Calculated properties

| Formula | Symmetry | System | Method | Remark | Result |
|---|---|---|---|---|---|
| Fe1 Ni3 Pt3(112̄0) | R3m | 4.0 Å thin film | r²SCAN | - | D(E) averaged from about 0.2 eV below to about 0.2 eV above E_F 0.813 states/eV per atom; near-E_F spin polarization -61.55 %; largest local spin magnetic moment μ_spin 3.263 μ_B |
| CePt | Cmcm | (110) surface, 7.2 Å film | PET-OMat-S (machine-learned potential) | - | E_surf 0.68 J/m^2 |
| Ba4SbAs3 | P1 | - | vdW-DF-cx | doubtful: it includes the strain energy of another functional's geometry | alloy formation enthalpy from the C2/m parent compounds BaSb and BaAs 17.34 meV atom⁻¹ |
| C1 Cr1 N4 Ti4 | C2/m | point defect C_N⁰ (next to 2 Cr and 4 Ti), 30-site supercell | BEEF-vdW | not the ground state | D(E) averaged from about 0.4 eV below to about 0.4 eV above E_F 0.419 states/eV per atom; near-E_F spin polarization 0.51 %; net magnetic moment of the simulation cell (spin only) 4.387 μ_B; largest local spin magnetic moment μ_spin 2.050 μ_B |
| Ga2 Pt2 Rh1(112̄0) | P3̄m1 | 8.2 Å thin film | HSE06 | - | theoretical E_g 0.00 eV |
| Ba2 Pt3 Zn6(101̄0) | P6̄2m | 20.3 Å thin film | HISS | - | D(E) averaged from about 0.2 eV below to about 0.2 eV above E_F 0.355 states/eV per atom |
| At1 Br1 Mg1 | C2/m | ultrathin sheet, 1 ML | GGA-PBEsol | - | EA 2.78 eV |
| C1 S1 Sc1 Y1 | P6₃mc | - | PET-OMat-S (machine-learned potential) | - | bulk modulus K 111 GPa |
| Rb2As3 | Fmmm | neutral Cu interstitial, 30-atom cell | GGA-PBEsol | - | theoretical gap between the highest occupied and lowest unoccupied levels 0.000 eV |
| HfZr3CN3 | P4mm | neutral C vacancy, 32-atom cell, from the pure elements | rev-vdW-DF2 | doubtful: it includes the strain energy of another functional's geometry | E_f 1.74 eV |
| Au8 Pd3(001) | C2/m | 9.9 Å thin film | HSE06 | doubtful: it includes the strain energy of another functional's geometry | E_surf 1.35 J/m^2 |
| La2 Zn2 Zr3(112̄0) | R3m | 12.7 Å thin film | HSE12s | - | theoretical E_g 0.00 eV |
| Cs1 Mo2 O8 V1(101̄0) | P3̄m1 | 9.8 Å thin film | HISS | - | EA 3.31 eV |
| Ba2 Cu1 O3 | Immm | point defect Mo_Cu, 1 in every 5 substituted | GGA-PBEsol | - | substitution energy -1.68 eV |
| InMnVF6 | P312 | (11-20) surface, 11.0 Å film | HISS | - | VBM depth below vacuum 6.68 eV |
| Ca2RuGa3 | P63/mmc | (10-10) surface, 14.2 Å film | MS-B86bl | doubtful: it includes the strain energy of another functional's geometry | E_surf 0.80 J/m^2 |
| ZrCuAl | Imma | Hf substituting for Zr, 8.33% Hf | GGA-PBEsol | - | D(E) averaged from about 0.4 eV below to about 0.4 eV above E_F 0.942 states/eV per atom |
| CaGeO₃ (calcium metagermanate) | R3̄ | (112̄0) slab, 10.3 Å thin film | GGA-PBEsol | - | E_surf 0.82 J/m^2 |
| Ba2 Ga1 In3 O8 | R3̄m | - | MACE-MPA-0 (machine-learned potential) | - | V/N 16.2 Å3/atom |
| cubic indium nitride | - | point defect Ni_In, 6.25% Ni doping | LDA | - | net magnetic moment of the simulation cell (spin only) 2.926 μ_B; largest local spin magnetic moment μ_spin 1.580 μ_B |
| Al (aluminum) | P4₁32 | - | LDA | doubtful | D(E) averaged from about 0.4 eV below to about 0.4 eV above E_F 0.390 states/eV per atom |
| Al5 In1 | P4/mmm | - | r2SCAN+SOC | - | D(E) averaged from about 0.4 eV below to about 0.4 eV above E_F 0.407 states/eV per atom |
| Hg1 P2 Sr2 | Cmc2₁ | - | r²SCAN | - | a 4.340 Å; lattice parameter b 16.61 Å; c-axis length 7.494 Å |
| As4 Ca2 Ni3 Pd1 | P4̄m2 | - | HSEsol | - | D(E) averaged from about 0.4 eV below to about 0.4 eV above E_F 0.404 states/eV per atom |